Al-site Ni at the symmetric tilt grain boundary with (101) boundary plane and [010] tilt axis in θ-CuAl2, areal solute density 1/0.92 nm⁻² by r2SCAN (remark: not checked against measurements; a lower structure of the clean boundary exists) => minimum segregation energy over all sites, relative to a substitutional site in bulk CuAl2 (negative if bound) -0.85 eV